Computed values

Task: estimate the PBEsol result for monoclinic SnGe2O6 (C2, #5).
Answer: density 4.520 g/cm³, mean distance to the nearest neighbour 1.775 Å, lattice constant a 9.151 Å, lattice constant b 4.929 Å, lattice constant c 5.864 Å and β of the conventional cell 90.14 °

Q: What does PBEsol give for monoclinic Pt3IrGe2Si2 (Pm, #6)?
A: The volume is 15.3 Å³/atom.

Task: estimate the LDA result for ScNbSe4 (P-6m2).
Answer: density of states within about 0.2 eV of the Fermi level 1.012 states/eV per atom

Q: What does PBEsol give for CdO (Fm-3m) (+1.6% uniaxial strain along [110])?
A: The lowest optical phonon at the zone centre (negative if imaginary) is 232.8 cm⁻¹.

Task: estimate the PBEsol result for tetragonal Hf2ZrTiO8 (P-42m, #111) (+1.5% uniaxial strain along [100], other dimensions held).
Answer: mean distance to the nearest neighbour 1.991 Å, shortest distance from Ti to its first shell of neighbours 1.864 Å and longest distance from Ti to its first shell of neighbours 1.864 Å

Task: estimate the SevenNet-0+D3(BJ) (machine-learned potential) result for rhombohedral Ga2TeSe (R3m, #160) (at 2 GPa) (remark: without LO-TO splitting).
Answer: highest zone-center phonon frequency 290 cm-1

Task: estimate the rSCAN result for tetragonal Ba2SnTiO6 (P4mm, #99) (started as P4mm).
Answer: formation energy -2.99 eV/atom

As measured, GeS (Pnma) has a formation enthalpy of -69 kJ/mol, or -0.358 eV/atom (orthorhombic).
Task: estimate the MACE-MPA-0 (machine-learned potential) result for α-GeS (remark: doubtful: it includes the strain energy of another functional's geometry).
Answer: formation energy -0.26 eV/atom

Q: What does PBE give for monoclinic IrCoGe2 (P2_1, #4)?
A: The bulk modulus is 107 GPa.

Q: What does MACE-MPA-0 (machine-learned potential) give for Co4NiSi10 (Immm) (+0.8% biaxial strain in the (001) plane)?
A: The energy relative to the unstrained cell is 1.716 meV/atom and the mean in-plane stress, positive in tension is 2.576 GPa.

Q: What does PBEsol give for trigonal Au2BiInO4 (P-3m1, #164) (remark: doubtful: the gap is so narrow that the bands may be inverted)?
A: The mean electron effective mass is 0.43 m_e.

Q: What does WC give for In5N2Sb2As (C2) (remark: doubtful)?
A: The density of states within about 0.2 eV of the Fermi level is 0.024 states/eV per atom.